PBE0-D3(BJ)//ωB97X-D3(BJ) gives the gas-phase dissociative electron attachment e⁻ + AlH(NH3) → Al(NH3) + H⁻ (remark: not checked against measurements; a structure keeps a stray imaginary mode) a thermochemical threshold energy at 0 K of 2.31 eV. CCSD(T)//ωB97X-D3(BJ) predicts that the gas-phase reaction e + Nb(O)H2 → Nb(O)H + H⁺ + 2e (remark: not checked against measurements; some of this molecule's thresholds have a large triples correction) has a thermochemical threshold energy at 0 K of 16.52 eV. PBE0-D3(BJ)//ωB97X-D3(BJ) predicts that the gas-phase dissociative ionization e⁻ + SiMe3(CH2tBu) → SiMe2(CH2tBu) + CH3⁺ + 2 e⁻ (remark: not checked against measurements) has a thermochemical threshold energy at 0 K of 13.70 eV. PBE0-D3(BJ)//ωB97X-D3(BJ) predicts that the gas-phase dissociative electron attachment e⁻ + EtC≡CEt → CH3CH2CCCH2⁻ + CH3 (parent molecule: 3-hexyne) (remark: not checked against measurements) has a thermochemical threshold energy at 0 K of 2.49 eV. B2GP-PLYP-D3(BJ)//ωB97X-D3(BJ) gives the Hf(OH)3⁺ + OH⁻ channel in the electron-impact ion-pair dissociation of gas-phase Hf(OH)4 (remark: not checked against measurements) a thermochemical threshold energy at 0 K of 10.34 eV. PBE0-D3(BJ)//ωB97X-D3(BJ) predicts that the gas-phase dissociative electron attachment e⁻ + GeH2(NMe3) → GeH(NMe3)⁻ (as loosely held pieces) + H (remark: not checked against measurements) has a thermochemical threshold energy at 0 K of 2.61 eV. B2GP-PLYP-D3(BJ)//ωB97X-D3(BJ) predicts that the reaction Nb(O)H3(g) + e⁻ → Nb(O)H2⁺(g, rearranged) + H⁻(g) + e⁻ (remark: not checked against measurements; a ground state's spin is unsure) has a thermochemical threshold energy at 0 K of 10.18 eV. ωB97M-V//ωB97X-D3(BJ) predicts that the gas-phase dissociative electron attachment e⁻ + CCl2I → CCl2 + I⁻ (remark: not checked against measurements) has a thermochemical threshold energy at 0 K of -1.42 eV. ωB97M-V//ωB97X-D3(BJ) gives the gas-phase dissociative ionization e⁻ + Mo(CO)2(PMe3) → Mo(CO)(PMe3) + CO⁺ + 2 e⁻ (remark: not checked against measurements) a thermochemical threshold energy at 0 K of 16.59 eV. r2SCAN-D4//ωB97X-D3(BJ) predicts that the gas-phase dissociative ionization e⁻ + Bi(NH2) → Bi + NH2⁺ + 2 e⁻ (remark: not checked against measurements) has a thermochemical threshold energy at 0 K of 13.04 eV. B2GP-PLYP-D3(BJ)//ωB97X-D3(BJ) predicts that ion-pair production in the gas phase (e + Mo(C2H4)(CO)5 → C2H4⁺ + Mo(CO)5⁻ + e) (remark: not checked against measurements) has a thermochemical threshold energy at 0 K of 9.57 eV. CCSD(T)//ωB97X-D3(BJ) predicts that dissociative ionization of gaseous CF3SO3H by electron impact to give rearranged CF3SO3⁺, neutral H and 2 outgoing electrons (parent molecule: trifluoromethanesulfonic acid) (remark: not checked against measurements) has a thermochemical threshold energy at 0 K of 13.17 eV. CCSD(T)//ωB97X-D3(BJ) predicts that electron ionization of gaseous GeH2(NH2) with neutral loss of GeH2 to leave NH2⁺ and 2 free electrons (remark: not checked against measurements) has a thermochemical threshold energy at 0 K of 13.65 eV. r2SCAN-D4//ωB97X-D3(BJ) predicts that the gas-phase DEA channel Os(OH)3 + e⁻ → Os(OH)2 + OH⁻ (remark: not checked against measurements; includes a large, rough spin-orbit shift; a ground state's spin is unsure) has a thermochemical threshold energy at 0 K of 1.98 eV. ωB97M-V//ωB97X-D3(BJ) predicts that the gas-phase ion-pair formation e⁻ + RhMe → Rh⁺ + CH3⁻ + e⁻ (remark: not checked against measurements; a ground state's spin is unsure; an atom's spin-orbit lowering may be too small) has a thermochemical threshold energy at 0 K of 9.50 eV. r2SCAN-D4//ωB97X-D3(BJ) predicts that the gas-phase dissociative electron attachment e⁻ + Ir(OMe)2 → Ir(OMe) + OCH3⁻ (remark: not checked against measurements; a ground state's spin is unsure) has a thermochemical threshold energy at 0 K of 2.22 eV. r2SCAN-D4//ωB97X-D3(BJ) predicts that ion-pair production in the gas phase (e + Ir(SiH3)(CO)2 → SiH3⁺ + Ir(CO)2⁻ + e) (remark: not checked against measurements) has a thermochemical threshold energy at 0 K of 8.95 eV. ωB97M-V//ωB97X-D3(BJ) predicts that ion-pair production in the gas phase (e + WCl5(NH2) → WCl4(NH2)⁺ + Cl⁻ + e) (remark: not checked against measurements) has a thermochemical threshold energy at 0 K of 6.64 eV. r2SCAN-D4//ωB97X-D3(BJ) gives ion-pair production in the gas phase (e + ReO3Cl → ReO2Cl⁺ + O⁻ + e) (remark: not checked against measurements) a thermochemical threshold energy at 0 K of 14.45 eV. r2SCAN-D4//ωB97X-D3(BJ) predicts that the process TaI(g) + e⁻ → Ta(g) + I⁺(g) + 2e⁻ (remark: not checked against measurements; includes a large, rough spin-orbit shift; a ground state's spin is unsure; an atom's spin-orbit lowering may be too small) has a thermochemical threshold energy at 0 K of 13.33 eV. CCSD(T)//ωB97X-D3(BJ) gives the gas-phase dissociative ionization e⁻ + GaMe2(OiPr) → GaMe(OiPr) + CH3⁺ + 2 e⁻ (remark: not checked against measurements) a thermochemical threshold energy at 0 K of 13.06 eV. ωB97M-V//ωB97X-D3(BJ) predicts that the gas-phase dissociative ionization e⁻ + Ru(C6H6)(chd) → Ru(chd) + C6H6⁺ + 2 e⁻ (chd: 1,3-cyclohexadiene) (remark: not checked against measurements) has a thermochemical threshold energy at 0 K of 12.11 eV. B2GP-PLYP-D3(BJ)//ωB97X-D3(BJ) predicts that the gas-phase dissociative electron attachment e⁻ + MoMeF3 → MoF3⁻ + CH3 (remark: not checked against measurements; a ground state's spin is unsure) has a thermochemical threshold energy at 0 K of 1.05 eV. B2GP-PLYP-D3(BJ)//ωB97X-D3(BJ) predicts that the gas-phase dissociative ionization e⁻ + SbH2(OiPr) → SbH(OiPr) + H⁺ + 2 e⁻ (remark: not checked against measurements) has a thermochemical threshold energy at 0 K of 16.20 eV. ωB97M-V//ωB97X-D3(BJ) predicts that the electron-attachment-induced fragmentation of vapor-phase ZnH(SiH3) into Zn(SiH3)⁻ and neutral H (remark: not checked against measurements) has a thermochemical threshold energy at 0 K of 1.95 eV. B2GP-PLYP-D3(BJ)//ωB97X-D3(BJ) gives the gas-phase dissociative ionization e⁻ + MoCp2Me2 → MoCp2Me⁺ + CH3 + 2 e⁻ (remark: not checked against measurements; a ground state's spin is unsure) a thermochemical threshold energy at 0 K of 7.87 eV. B2GP-PLYP-D3(BJ)//ωB97X-D3(BJ) gives the gas-phase dissociative ionization e⁻ + V(NMe2)3 → V(NMe2)2 + NMe2⁺ + 2 e⁻ (remark: not checked against measurements; a ground state's spin is unsure; the ion is taken intact, though it has a lower isomer) a thermochemical threshold energy at 0 K of 12.00 eV. ωB97M-V//ωB97X-D3(BJ) predicts that electron ionization of gaseous V(SiH3)3 with neutral loss of V(SiH3)2 to leave SiH3⁺ and 2 free electrons (remark: not checked against measurements) has a thermochemical threshold energy at 0 K of 9.51 eV. PBE0-D3(BJ)//ωB97X-D3(BJ) gives the gas-phase dissociative electron attachment e⁻ + Rh(EtCp)(CO) → Rh(EtCp)⁻ + CO (remark: not checked against measurements; a ground state's spin is unsure) a thermochemical threshold energy at 0 K of 1.49 eV. PBE0-D3(BJ)//ωB97X-D3(BJ) predicts that the gas-phase dissociative electron attachment e⁻ + TiCl3(SMe) → TiCl3 + SMe⁻ (remark: not checked against measurements) has a thermochemical threshold energy at 0 K of 0.93 eV. PBE0-D3(BJ)//ωB97X-D3(BJ) predicts that the gas-phase dissociative electron attachment e⁻ + iPrOH → OiPr + H⁻ (parent molecule: isopropanol) (remark: not checked against measurements) has a thermochemical threshold energy at 0 K of 3.68 eV. ωB97M-V//ωB97X-D3(BJ) predicts that the gas-phase dissociative electron attachment e⁻ + La(vinyl)Cl2 → La(vinyl)Cl + Cl⁻ (remark: not checked against measurements) has a thermochemical threshold energy at 0 K of 1.85 eV.